Computed values

At the PBEsol level, the (010) surface of Nb2O5 in Pmmn (13.0 Å film) shows a conduction band minimum below the vacuum level of 4.6 eV. Experiment gives Nb2O5 (phase not stated) an electron affinity of 4.33 eV. According to GLLB-SC, Si$_3$Ge$_3$N$_8$ in C2 (remark: doubtful) has a hole conductivity effective mass (directional harmonic mean) of 1.520 mₑ. According to r2SCAN, a neutral nitrogen monovacancy (site 1 of 4) in GeSi$_2$N$_4$ in Cc (28-atom supercell) has a calculated width of the largest electronic gap close to E$_F$ of 1.097 eV and a calculated electronic gap between occupied and empty levels of 0.628 eV. According to r2SCAN, a (110) thin film of RuRhAl$_2$ (around 10 angstroms thick, outermost aluminum swapped out for germanium) has a work function Φ of 4.8 eV. According to PBE, a sulfur atom occupying a chlorine lattice site in RbVCl$_3$ in P6$_3$/mmc (5.56% S substitution) has a lattice constant a of 7.171 Å, a c-axis lattice parameter of 6.113 Å, a doped-site bond distance d$_{avg}$, averaged over the 2 nearest neighbours of 2.364 Å and a per-atom volume change ΔV/V$_0$ of -0.981 %. At the PBEsol level, Cs$_4$SnGeICl$_{11}$ in Cm shows a hole conductivity effective mass (directional harmonic mean) of 1.255 mₑ and a formation energy referenced to the R$\bar{3}$m phases of Cs$_4$SnGeCl$_{12}$ and Cs$_4$SnGeI$_{12}$ of 7.425 meV per atom. According to WC, a neutral selenium monovacancy in TlAlSSe in R3m (supercell size: 28 atoms, reference: pure elements) (remark: doubtful: it includes the strain energy of another functional's geometry) has an energy of formation of 1.8 eV. According to PW91, the (1 0 0) surface plane of ZrTiSi$_2$ in Pmn2$_1$ (t$_{film}$ = 7.5 Å) has a work function Φ of 3.5 eV. According to PBEsol, a neutral platinum monovacancy in PtSeTe in P3m1 (27-atom supercell) has an average nearest-neighbor outward relaxation at the defect site of 0.030 Å and a maximum host-atom displacement of 0.114 Å. At the PBE level, B$_2$NAs in Cm shows a volume of 11 Å³ per atom. According to PET-MAD-S 1.6+D3(BJ) (machine-learned potential), the (010) surface of GeSiO4 in Cmmm (6.1 Å film) has a γ$_{surf}$ of 1.2 J/m². According to LAK, the (11-20) surface of h-MgO in P63/mmc (8.7 Å film) has a conduction band minimum below the vacuum level of 2.1 eV. Experiment gives MgO (Fm-3m) an electron affinity of 1 eV.